Simulation summary

amorphous HfO2 with 6.7 OH per nm², reaction OH* + toluidine → C7H8N* + H2O (toluidine = p-toluidine), 1.19 nm² cell, gas at 10 Pa
functional: transition-state theory on rev-vdW-DF2//r2SCAN+rVV10
remark: this method missed its lab check on sticking probabilities; one patch of a glass that a learned potential made
log10 kr (reverse reaction, kr in s⁻¹) at 250 °C: 13.0
log10 of the probability of reaction per gas-surface collision at 250 °C: -7.5